According to r2SCAN+rVV10, VSSe (P3m1) (on the lattice of HfSSe) has a magnetic moment of 0.37 μ_B/atom.
According to HSE06 hybrid DFT, CrAlCl6 (R-3) has a magnetic moment of 0.38 μ_B/atom.
According to HSE06 hybrid DFT, Co4Ni (Immm) (+2.4% equibiaxial strain in (100), other strain components zero) has a magnetic moment of 1.77 μ_B/atom.
According to PBEsol+SOC, TiAlC2 (P3m1) (at the lattice parameters of WAlC2) has a magnetic moment of 0.00 μ_B/atom.
According to optB86b-vdW, ordered YCo2Si0.5Ge0.5As (Amm2) has a magnetic moment of 0.24 μ_B/atom.
At the PBEsol+SOC level, PtNi5 (P-6m2) (ε_biax = -1.5% in the (0001) plane) shows a magnetic moment of 0.57 μ_B/atom.
At the r2SCAN+rVV10 level, PtNi2Ga (I-4m2) shows a magnetic moment of 0.23 μ_B/atom.
According to PBEsol+SOC, FePd2Cu (P4/mmm) ([001] axis strained uniaxially by -0.75%) has a magnetic moment of 0.89 μ_B/atom.